Calculations on a surface Co atom (bonded to 9 Co, and to C of the adsorbate; level with the adsorbate-free surface's top heavy atom; one of 2 alike) beside the adsorbed product of the step ZnEt2 → ZnEt* + Et* on clean Co(0001) (adsorbate coverage of 1.19 per nm²) with r2SCAN+rVV10 (remark: the product may have lower forms) yield a shortest Co–Co bond length of 2.42 Å, a d_max(Co–Co) of 2.50 Å and a d(Co–C_ads) of 2.17 Å.